## HCHO/Mo(110)
RPBE//rev-vdW-DF2 results
remark: the same calculation in rev-vdW-DF2 missed its lab check on binding energies
Gibbs adsorption energy within the harmonic approximation at 200 °C and 10 Pa: -0.29 eV
Gibbs adsorption energy within the harmonic approximation at 300 °C and 10 Pa: -0.03 eV
Gibbs adsorption energy within the harmonic approximation at 400 °C and 10 Pa: 0.23 eV

## amorphous In-Zn oxide (In:Zn = 1:5), O atom (bonded to 4 Zn; 3.42 Å from the defect) at an O vacancy (charge 0; the missing O was bonded to 1 In and 3 Zn; nearest metals Zn at 1.7 Å, Zn at 1.8 Å, Zn at 2.1 Å, In at 2.2 Å and Zn at 2.9 Å)
LAK on r2SCAN geometries results
remark: such values missed their lab check; a learned potential made the glass; it may ionize in a larger cell; the sign means little, as η is near 1
¹⁷O NMR quadrupolar coupling parameter C_Q: -2.69 MHz

## Li and Al co-doped wurtzite ZnO (16.7% and 16.7% of cation sites, respectively), stress-free, one quasi-random Zn32Li8Al8O48 cell, single domain
r2SCAN+rVV10 results
remark: this method missed its lab check
d33: 13.3 pm/V
d31: -6.1 pm/V
d15: -12.4 pm/V
d33,f of a substrate-clamped film along the c axis: 7.28 pm/V

## F_O in amorphous In-Ga-Zn-O (In:Ga:Zn = 3:1:1), charge +1, as a fluoride ion, with F bonded to Ga at 1.92 Å, Ga at 2.25 Å, In at 2.57 Å
r²SCAN results
remark: a learned potential made the glass
maximum harmonic wavenumber ν̃_max of the defect atoms, host held fixed: 374 cm⁻¹
net Bader charge of that fluorine atom: -0.79 e

## LiAg2Al (Fm-3m, cubic)
PBEsol results
remark: not checked against measurements
Sharvin conductance per unit area through the (001) plane: 0.866 ×10¹⁵ S/m²
Sharvin conductance per unit area through the (110) plane: 0.856 ×10¹⁵ S/m²
Sharvin conductance per unit area through the (111) plane: 0.883 ×10¹⁵ S/m²
direction-averaged specific Sharvin conductance: 0.868 ×10¹⁵ S/m²

## monoclinic hafnium oxide (P2_1/c, monoclinic), N substitutional on O paired with a Mg substitutional on Hf, charge +2, spin 1/2, on the O site with 3 Hf at a mean 2.08 Å, about C1 symmetry, nucleus: Mg with 4 O at 1.93 to 2.02 Å and 1 N at 2.03 Å, part of the defect, 2.03 Å from the atom with the most spin
PBEsol on HSE06 geometries results
e²qQ/h for ²⁵Mg: 12.4 MHz
Voronoi spin population of the atom: 0.024 electrons

## free pair of neutral oxygen and cobalt atoms, lowest electronic state found, head-on collision, by centre-of-mass energy
scalar-relativistic CCSD(T) results
remark: not checked against measurements
distance of closest approach at 1 eV: 1.255 Å
distance of closest approach at 3 eV: 1.205 Å
distance of closest approach at 10 eV: 1.096 Å
distance of closest approach at 30 eV: 0.937 Å
distance of closest approach at 100 eV: 0.724 Å
distance of closest approach at 300 eV: 0.549 Å

## the gas-phase reaction ZrEt4 + NH3 → ZrEt3(NH2) + C2H6
ωB97M-V//PBE0-D3(BJ) results
remark: not checked against measurements; the barrier from the reactants' complex may be much higher
ΔH‡ (298 K), one step, relative to separated reactants: 15.8 kJ/mol
one-step Gibbs free energy barrier at 298 K and 1 bar relative to the separated reactants: 71 kJ/mol
one-step Gibbs free energy barrier at 500 K and 1 bar relative to the separated reactants: 106 kJ/mol
one-step Gibbs free energy barrier at 700 K and 1 bar relative to the separated reactants: 140 kJ/mol

## C substituting for Si at the (131) twin boundary in C54 TiSi2, 1.37 solute atoms per nm², with a the shortest axis and c the longest
PBEsol + Landauer transport results
remark: the same calculation in r2SCAN missed its lab check on pure metals' clean boundaries; may not be converged
excess specific resistance relative to the clean boundary: -0.19 fΩ m²
areal resistance: 1.73 fΩ m²
mean probability of electron backscattering at the interface: 51.8 %
Landauer conductance divided by cross-sectional area: 0.3000 ×10¹⁵ S/m²

## free pair of neutral nickel and silver atoms, lowest electronic state found, relative to the separate atoms
scalar-relativistic CCSD(T) results
remark: not checked against measurements
V(r = 0.9 Å): 217.1 eV
V(r = 1 Å): 137.5 eV
V(r = 1.1 Å): 87.58 eV
V(r = 1.2 Å): 55.74 eV
V(r = 1.4 Å): 22.04 eV
V(r = 1.5 Å): 13.43 eV

## pristine NiAl (110) facet, C atom (in CO; bonded to O, and to Ni of the surface) of reacted COS (split into CO (on Ni) and S (on Al and Ni)), coverage 1.08 per nm²
r2SCAN on r2SCAN+rVV10 geometries results
remark: other products may be lower
initial-state Bader charge of C (no core hole): 0.89 e
final-state partial charge on C from Bader analysis, including the charge of the core hole: 0.20 e
Bader electrons gained by the adsorbate upon core-hole creation (overestimates the charge transfer): 1.10

## free pair of neutral boron and tin atoms, lowest electronic state found, positive if the Sn end is positive
scalar-relativistic r2SCAN results
permanent dipole moment (PDM) at R = 0.125 Å: 0.94 D
permanent dipole moment (PDM) at R = 0.15 Å: -0.24 D
permanent dipole moment (PDM) at R = 0.2 Å: -0.73 D
permanent dipole moment (PDM) at R = 0.25 Å: 0.67 D
permanent dipole moment (PDM) at R = 0.3 Å: 0.50 D
permanent dipole moment (PDM) at R = 0.35 Å: 0.11 D

## Ruddlesden-Popper Sr3Ti2O7 with 2 Ca for Sr in 2 formula units, lowest arrangement found, stress-free, space group Cc, the ideal Ruddlesden-Popper cell's axes a ≤ b
LDA results
remark: not checked against measurements; the cell is polar, so this may be a frozen ferroelectric's response; includes local shifts around the defects
polarization estimated from nominal ionic charges: 9.7 μC cm⁻²

## bare buckled-dimer Ge(100), p(2×2) cell, following nitrogen adsorption to 3.1 × 10¹⁴ cm⁻², reaction NH3(g) → N(surface) + 3/2 H2(g), 1.28 nm² cell
rev-vdW-DF2//r2SCAN+rVV10 results
remark: r2SCAN+rVV10 missed its lab check on metals; a rebuilt layer, which a real surface needn't reach
average reaction energy from zero to this coverage: 0.99 eV

## Al(CH3CH(CH2)CH3)(CH3O)* → Al(CH3CH(CH2)CH3)* + CH3O* on the Al-terminated Al3Ta(110) surface
harmonic transition-state theory on RPBE//rev-vdW-DF2 results
log10(kf/s⁻¹) at 200 °C: 3.2
log10(kf/s⁻¹) at 300 °C: 4.7
log10(kf/s⁻¹) at 400 °C: 5.8
log₁₀(k_−1/s⁻¹), reverse step, per site with θ = 1 for each reacting adsorbate, T = 300 °C: 9.4

## HfZrO4 (Pc), Al on Hf's site next to interstitial H, polar orthorhombic phase, Hf and Zr in alternate (001) planes, charge -2, atom: O with 1 Al at 2.00 Å, 2 Zr at 2.10 to 2.26 Å and 1 Hf at 2.39 Å, 2.0 Å from the defect
r2SCAN ΔSCF results
remark: such values missed their lab check
ΔEB(O 1s) relative to the same site in the perfect lattice: -0.58 eV
O 1s XPS chemical shift vs. the mean of all oxygen sites in the defect-free crystal: -0.35 eV
O 1s initial-state CLS vs. the equivalent site in defect-free bulk: -0.57 eV
screening contribution to the O 1s binding-energy shift with respect to the corresponding site in the pristine crystal: -0.01 eV

## amorphous-phase ZrO2, one H2 molecule, at one cell's lowest site, centred 2.39 Å from the nearest atom of the undisturbed glass, closest contact H to O 2.18 Å
PBE0-D3(BJ) on r2SCAN+rVV10 geometries results
remark: not checked against measurements; a learned potential made the glass; for the intact gas, which may also react with the glass
energy of solution from the gas phase (negative if energetically favourable): -0.03 eV

## decomposition of the PF adsorbate to F and P adatoms on silicon-terminated NiSi2(111)
RPBE//rev-vdW-DF2 results
remark: not checked against measurements
surface reaction energy ΔE, each adsorbate in its own cell: -1.86 eV

## PtCd (P4/mmm, tetragonal), r2SCAN structure
LAK + Boltzmann transport with a constant relaxation time results
remark: the same calculation in r2SCAN missed its lab check on Hall coefficients for a constant mean free path; the mean Hall coefficient's sign depends on the scattering that is assumed
ordinary low-field Hall coefficient RH for B ∥ a at 295 K (negative for electrons): -0.512 ×10⁻¹⁰ m³/C
ordinary part of the weak-field Hall coefficient at 295 K for H//c (RH < 0 if electron-like): 1.03 ×10⁻¹⁰ m³/C
ordinary RH at 295 K (low-field limit, directional average, negative if electron-like): 0.002 ×10⁻¹⁰ m³/C

## amorphous phase of In-Ga-Zn-O with 10:1:1 cation stoichiometry, O atom (bonded to 3 In and 1 Ga; 3.68 Å from the defect) at an O vacancy (charge +2; the missing O was bonded to 2 In and 1 Ga; nearest metals In at 2.0 Å, In at 2.2 Å, Ga at 2.3 Å, In at 3.6 Å and Zn at 3.8 Å)
LAK on r2SCAN geometries results
remark: such values missed their lab check; a learned potential made the glass; includes a lasting rearrangement of the glass
¹⁷O NMR quadrupolar coupling parameter C_Q: 2.11 MHz

## gaseous ZrClBr, name: bromochlorozirconium
ωB97M-V//ωB97X-D3(BJ) results
remark: a ground state's spin is unsure
proportion of Zr 5s character in the extra electron's orbital in the optimised anion structure: 62 %
proportion of Zr 4d character in the extra electron's orbital in the optimised anion structure: 36 %
r.m.s. radius of the attached electron's orbital in the geometry-optimised anion: 2.2 Å

## interstitial O in amorphous In-Zn oxide (In:Zn = 1:1), at a site where it rests at charge 0 as a peroxide ion, with O bonded to Zn at 1.96 Å, In at 2.13 Å, and O bonded to Zn at 1.92 Å, In at 2.35 Å
DD-PBE0 results
remark: a learned potential made the glass; not checked against measurements, and a related check on crystals missed; a single hole may be bound too weakly; one site in one model; a lower form of another sort isn't counted
(-1/0) acceptor level below the conduction band: 0.68 eV
(-2/-1) double acceptor level below the conduction band: 1.31 eV
(-1/0) acceptor level above the valence band: 1.87 eV
(-2/-1) double acceptor level above the valence band: 1.24 eV

## the reaction CH3C(C)CH* → CH3CC* + CH* on Si-terminated Mo3Si(110)
rev-vdW-DF2 results
remark: not checked against measurements
surface reaction energy ΔE, each adsorbate in its own cell: 1.04 eV

## a-Al2O3 (7.2 OH/nm²), inhibitor layer of butylamine (bound by BuNH2 + OH* → C4H10N* + H2O), 1.11 nm² cell
optB88-vdW//r2SCAN+rVV10 results
remark: r2SCAN+rVV10 missed its lab check on layers' densities and losses; one patch of a glass that a learned potential made; some protons have moved; the full layer is unfavourable at 200 °C and 100 Pa; the slab has a lower form
coverage-dependent reaction energy per added molecule (2.7 to 3.6 molecules per nm²): 0.13 eV
coverage-dependent reaction energy per added molecule (3.6 to 4.5 molecules per nm²): 0.43 eV